Computed values

Mn4Pt4Ni5 (I4/m) / GGA-PBEsol (remark: not the ground state) / ΔH_f: -0.14 eV per atom
CaPdAgSi2 (I-4m2), (100) surface, 6.3 Å film / PET-OMAD-S (machine-learned potential) / surface energy: 1.15 J/m²
orthorhombic Sc3Se (Cmcm), (0 0 1) slab, d_slab = 12.7 Å / r²SCAN / average distance from each atom to its closest neighbor: 2.765 angstrom / film thickness t from the outermost nuclear positions: 11.77 angstrom / minimum distance between any two atoms: 2.725 angstrom
monoclinic Hf3W2Ti3Si8 (Pm), Ni-on-Si substitution (site 8 of 8), 1 in every 16 substituted / GGA-PBEsol (remark: doubtful: the cell may not be fully relaxed) / mean density of states in a window of roughly ±0.4 eV centred on E_F: 0.504 states/eV per atom
tetragonal Cs2PtH4 (P42/mnm), (1 0 0) slab, d_slab = 12.2 Å / r²SCAN / ionization potential (IP): 4.33 eV
triclinic Li3AgHg2Si2Se8 (P1) / GGA-PBEsol / ΔH_f: -0.59 eV per atom
CdHg6Te7 (Cm) / HSE / theoretical HOMO-LUMO gap: 0.042 eV
monoclinic Fe2P2O7 (ferrous pyrophosphate) (C2/m), Sb-on-P substitution, 1 in every 6 substituted / r²SCAN+rVV10 / total spin magnetic moment of the cell: 24 μB / largest on-site spin moment: 3.606 μB
monoclinic InGaSe3 (P21/m) / optPBE-vdW / theoretical largest gap near E_F: 0.591 eV / theoretical HOMO-LUMO gap: 0.591 eV
tetragonal Cu2MnGeSe4 (I-42m) / HSE / largest on-site spin moment: 4.421 μB
rhombohedral Ta4V3C7 (R-3m), P-on-C substitution (site 4 of 4), with 4.76% phosphorus / r²SCAN / lattice parameter along the a axis: 3.103 angstrom / unit cell dimension c: 52.63 angstrom / mean dopant–neighbour distance over the 6 closest atoms: 2.396 angstrom / relative change in volume per atom: 2.221 %
monoclinic Ba3WO6 (tribarium tungstate) (C2/m), (0 1 0) slab, d_slab = 12.1 Å / HSE / surface energy: 0.62 J/m²